| compound | symmetry | functional | CIE 1976 lightness | a* value | b* (CIELAB color) | chroma (C*ab) |
|---|---|---|---|---|---|---|
| LaAcTh2As4 | P2/m | r²SCAN+rVV10 | 62 | -3 | -3 | 4 |
| Y2Pd4ZnAl3 | P-4m2 | r2SCAN | 84 | -1 | 17 | 17 |
| La2AgAl3Ge4 | P-4m2 | r2SCAN | 82 | 1 | -1 | 1 |
| CsCl-type LuPd | - | r2SCAN | 80 | 11 | 28 | 30 |